Calculated properties

With PBEsol, we obtain for Mg2RhAu (Fm-3m) a ΔEf of -0.51 eV atom⁻¹.
Calculations on CSnPb2 (Pmn2_1) with r2SCAN yield a ΔEf of 0.77 eV atom⁻¹.
With MACE-MPA-0 (machine-learned potential), we obtain for Y4RuCu2Zn (R-3m) a ΔEf of -0.32 eV atom⁻¹.
With PBEsol, we obtain for MgCd3Te4 (P-43m) a ΔEf of -0.49 eV atom⁻¹.
Calculations on CuCN2 (Cmcm) with SevenNet-l3i5 (machine-learned potential) yield a ΔEf of 0.30 eV atom⁻¹.
With r²SCAN+SOC, we obtain for Sc5PtIn4 (P4/mmm) a ΔEf of -0.70 eV atom⁻¹.
Calculations on Ti4Fe5Ga (P4/mmm) with PET-OMat-S (machine-learned potential) yield a ΔEf of -0.38 eV atom⁻¹.
Calculations on CoVS3 (P21/m) with PBEsol yield a ΔEf of -0.83 eV atom⁻¹.
With LDA, we obtain for Nb2Al3Pt3 (Pmmn) (remark: doubtful: it includes the strain energy of another functional's geometry) a ΔEf of -0.58 eV atom⁻¹.
With r2SCAN, we obtain for SrNiGe2 (Cmmm) a ΔEf of -0.51 eV atom⁻¹.
Calculations on Ca3InO (P6_3/mmc) with LDA (remark: doubtful: it includes the strain energy of another functional's geometry) yield a ΔEf of -1.67 eV atom⁻¹.
Calculations on BaPd2SnSb (P21/m) with WC (remark: doubtful: it includes the strain energy of another functional's geometry) yield a ΔEf of -0.81 eV atom⁻¹.
Calculations on an isolated sheet of AgGaP2S6 (C2) (number of layers: 1) with PBEsol+D3(BJ) (remark: doubtful: it includes the strain energy of another functional's geometry) yield a ΔEf of -0.33 eV atom⁻¹.
Calculations on NbCoGe (Pnma) with LDA (remark: doubtful: it includes the strain energy of another functional's geometry) yield a ΔEf of -0.57 eV atom⁻¹.
Calculations on BaMgAu2Zn (I-4m2) with HSE06 (remark: doubtful: it includes the strain energy of another functional's geometry) yield a ΔEf of -0.55 eV atom⁻¹.
Calculations on Sc4AsTe2Se2 (C2/m) with PET-OMAD-S (machine-learned potential) yield a ΔEf of -1.40 eV atom⁻¹.